First-principles data

ScVNi2Sb2 in I-42d / r2SCAN / volumetric mass density 7.06 g/cm^3 / cohesive energy per atom 4.43 eV per atom / density of states at the Fermi level 0.462 per eV per atom
Lu3GaN in Pm-3m / PBE / average volume per atom 19.6 Å3/atom
LiSrSb in P6_3/mmc / DD-r2SCANH with spin-orbit coupling / difference between the lowest direct and fundamental band gaps (E_dir − E_g) in DD-r2SCANH 0.44 eV
KNaCaCl4 in Imma / a learned potential, harmonic, on a structure that the potential relaxed and DFT didn't / minimum optical mode frequency at Γ from a machine-learning force field (MLFF, imaginary modes negative) 56 cm^-1 / ω_max(Γ) (MLIP, no LO-TO splitting) 269 cm^-1 / minimum phonon frequency over cell-doubling q-points with a machine-learned interatomic potential (negative values denote imaginary frequencies) -18 cm^-1 / wavenumber of the largest imaginary mode from a machine-learned force field (written as negative, 0 if absent) -18 cm^-1 / MLIP maximum phonon frequency 306 cm^-1
tetragonal zircon BVO in I4_1/amd, element: Li / r2SCAN / average binding energy E_b of Li in the voids of the host lattice 1.49 eV per atom / average open-circuit voltage (OCV) for Li insertion 1.49 V / volumetric swelling on lithium uptake 6.1 % / number of Li atoms inserted per formula unit 1 / ΔE vs. competing phases (Li-filled host) 156 meV atom⁻¹
SiNBr in Pca21 / r2SCAN+D4 / volumetric mass density 3.57 g/cm^3 / decomposition energy (negative if stable) 12 meV atom⁻¹
CoBeB in P4/nmm / PBE / average volume per atom 7.6 Å3/atom
Tl3PbF5 in P4/nmm / PBEsol, on the structure from r2SCAN+rVV10 / electronic dielectric constant calculated with PBEsol 4.26